crystal & symmetry & case & functional & remark & result \\
\hline
TiSiGe & Fdd2, No. 43 & - & PET-MAD-S 1.6 (machine-learned potential) & - & formation energy from the elements -0.44 eV/atom \\
hexagonal Mg$_{3}$BN$_{3}$ & - & point defect Te$_{\mathrm{B}}$, 1 in 6 & PBEsol & - & total magnetization of the cell 1 Bohr magnetons; maximum spin magnetic moment on a single atom 0.166 Bohr magnetons \\
Ni$_{3}$ZnSi$_{2}$ (nickel zinc silicide) & P6/mmm, No. 191 & point defect Pd$_{\mathrm{Ni}}$, 1 in 18 & PBEsol & - & ΔE$_{sub}$ 0.22 eV \\
NdY$_{3}$S$_{6}$ (neodymium yttrium sulfide) & P2$_{1}$/m, No. 11 & - & r2SCAN & doubtful: it includes the strain energy of another functional's geometry & formation energy from the elements -2.43 eV/atom \\
Mg$_{2}$CdZnTe$_{4}$ (magnesium cadmium zinc telluride) & I$\bar{4}$2m, No. 121 & point defect v$_{\mathrm{Cd}}^{×}$, 32-atom cell & r2SCAN & - & mean radial displacement of the defect's first coordination shell (positive outward) -0.036 Å; maximum displacement of a host atom from its unrelaxed position 0.122 Å \\
Nb$_{2}$CoSi$_{2}$ (niobium cobalt silicide) & C2/m, No. 12 & (100) surface plane, 8.4 Å film & HSE06 & doubtful: it includes the strain energy of another functional's geometry & surface energy per unit area 2.69 J m-2 \\
ZrNiSi$_{2}$ (zirconium nickel silicide) & Cmcm, No. 63 & - & r2SCAN & - & a-axis lattice constant 3.698 Å; lattice parameter b 16.47 Å; lattice constant c 3.817 Å \\
Pt$_{4}$Ni$_{3}$Al$_{2}$ intermetallic & C2/m, No. 12 & - & vdW-DF & - & N(E) within ~0.4 eV of E$_{F}$ 1.009 states/eV per atom \\